Mo (space group Im-3m), Au on Mo's site by GGA-PBEsol (remark: this method missed its lab check) => change in formation energy at a hydrostatic volume change of -1.5% 38 meV, change in formation energy at a hydrostatic volume change of +1.5% -39 meV, change in formation energy at -2% biaxial strain in the (110) plane 56 meV, change in formation energy at +2% biaxial strain in the (110) plane -63 meV, change in formation energy at -1% strain under uniaxial stress along [100] 4 meV, change in formation energy at +1% strain under uniaxial stress along [100] -21 meV
an O vacancy near the interface of amorphous HfO2 on amorphous SiO2, 0.3 Å into the amorphous HfO2 from interface 1, at a site bonded to 1 Hf + 1 Si by HSE (remark: one site in one model; a metastable level; a lower structure may be missing; this method missed its lab check) => transition level above valence band of amorphous HfO2 (+2/+1) 3.99 eV, transition level below conduction band of amorphous HfO2 (+2/+1) 1.56 eV, transition level above valence band of amorphous SiO2 (+2/+1) 4.83 eV, transition level below conduction band of amorphous SiO2 (+2/+1) 2.65 eV
a-InGaZnO4 model prepared by cooling at 3 K/ps, O atom (bonded to 1 In, 1 Ga and 1 Zn; to 1 In, 1 Ga and 2 Zn without the defect; 2.84 Å from the defect) at an O vacancy (charge 0; the missing O was bonded to 1 In and 2 Ga; nearest metals Ga at 1.7 Å, In at 1.9 Å, Ga at 2.4 Å, In at 3.3 Å and Ga at 3.4 Å) by r²SCAN (remark: not checked against measurements; a learned potential made the glass; with the core hole its sign may differ) => initial-state O 1s binding-energy shift (relative to its element's mean in the defect-free film) -0.09 eV, initial-state O 1s binding-energy shift (relative to the same atom without the defect) -0.15 eV
Ru (space group P63/mmc), free-standing 2.35 nm thick (10-10) film, 20 atomic layers, both faces Ru-terminated and cut 0.78 Å above the next layer, 300 K, current along [1-210] by PBEsol on rescaled r2SCAN geometries (remark: not checked against measurements; functionals differ widely on its moments) => ballistic conductance per width 37.5 G₀/nm, ballistic conductance per cross-sectional area 1.24 ×10¹⁵ S/m², ratio to the bulk's ballistic conductance per area 0.846, ratio to the bulk's conductivity (at the same constant relaxation time) 0.658, share of the ballistic conductance in the better-conducting spin channel 50 %